Formula & Space group & Case & Method & Remark & Result \\
\hline
Bi2Sn3PdSr3 & #189 & (10-10) surface, slab thickness = 14.1 Å & PBEsol & - & work function Φ 3.02 eV \\
MnBaP2Se8 & #147 & (10-10) surface, slab thickness = 5.3 Å & r²SCAN & - & work function Φ 5.45 eV \\
Pb2Sn2Ir & #30 & - & SCAN+rVV10 & doubtful: it includes the strain energy of another functional's geometry & ΔH_f -0.05 eV atom⁻¹ \\
Sn4Ni2Pd & #166 & Sn_i^{×}, 28-atom supercell & r²SCAN & - & displacement d_max of the most displaced host atom 2.418 Å \\
Zn7SSe6 & #44 & S_Se^{×} (site 2 of 3), relative to the pure elements, supercell of 28 atoms & HSE06 & doubtful: it includes the strain energy of another functional's geometry & formation energy E_f -0.20 eV \\
Pb3Mg2S3Se2 & #160 & - & PET-OMAD-S (machine-learned potential) & - & ΔH_f -0.84 eV atom⁻¹ \\
AgGeAsO5 & #15 & V_Ag^{×}, 32-atom supercell & HSE06 & - & total magnetization of the cell 1 μB \\
AuRb2Br4 & #123 & - & r²SCAN & - & average DOS within approximately ±0.4 eV of the Fermi level 0.327 states/eV per atom; arithmetic mean of the Voigt and Reuss shear moduli 6.53 GPa; polycrystalline Young's modulus (Hill) 16.46 GPa; C11 20.13 GPa; C12 7.01 GPa; C13 7.27 GPa \\